DFT results

compound, method, remark, calculated E_Tauc [eV], RI at 633 nm
amorphous Al-Ta-Hf-O (cation ratio Al:Ta:Hf = 44:39:17), r2SCAN with HSE06's shift, a learned potential made the glass, 4.86, 1.946
amorphous Al88Y12 oxide, r2SCAN with HSE06's shift, a learned potential made the glass, 5.79, 1.703
amorphous Sn-In-W-O (cation ratio Sn:In:W = 71:21:8), r2SCAN with HSE06's shift, a learned potential made the glass, 2.70, 2.083
amorphous (Si0.57Ge0.43)O2, r2SCAN with HSE06's shift, a learned potential made the glass, 5.87, 1.528